Computed values

[r2SCAN] zinc blende AlAs, (1 1 0) surface plane, AlAs-terminated, with AlAs beneath: Δz of surface Al (positive away from the slab center) = -0.47 Å, Δz of surface As (positive away from the slab center) = 0.20 Å
[r2SCAN+rVV10] CdC10N2H8I2 (#65), (0 6 1) surface plane, terminated by 2 H (out of CdC2N2H4), with 2 H, a half layer of C8I2, CdC2N2H2 (out of CdC2N2H4) and 2 H beneath: Δz of surface H (positive away from the slab center) = -0.27 Å
[r2SCAN] rock-salt LuSe (Fm-3m), (110) surface, ending in half a plane of LuSe over LuSe: Δz of surface Lu (positive away from the slab center) = -0.42 Å, Δz of surface Se (positive away from the slab center) = 0.22 Å
[r2SCAN] TmCuSn (#194), (21-30) surface plane, terminated by Cu (out of CuSn), with Sn (out of CuSn) and 2 Tm beneath: Δz of surface Cu (positive away from the slab center) = -0.35 Å
[r2SCAN] Sr2GeF8 (C2/m), (20-1) surface, ending in F over F and Sr: Δz of surface F (positive away from the slab center) = 0.07 Å
[r2SCAN] Zr3Sb (#82), (1 1 0) surface plane, Zr-terminated, with Zr and ZrSb beneath: Δz of surface Zr (positive away from the slab center) = -0.29 Å
[r2SCAN] UAs2 (P4/nmm), (100) surface, ending in UAs2 over UAs2: Δz of surface U (positive away from the slab center) = -0.19 Å
[r2SCAN] Ba2InSn (#11), (0 0 1) surface plane, Ba-terminated, with Sn beneath: Δz of surface Ba (positive away from the slab center) = -0.28 Å